DFT results

compound; case; functional; remark; reverse activation barrier from the separately adsorbed products [eV]
reaction Sc(Cp)* → Sc(cyclo[CCHCHCHCH])* + H* on Al/Sc-terminated Al3Sc(111) precovered with 13.8 Al per nm²; 1.16 nm² cell; optB88-vdW//rev-vdW-DF2; "the same calculation in rev-vdW-DF2 missed its lab check on clean surfaces' barriers; the surface itself rearranges"; 1.32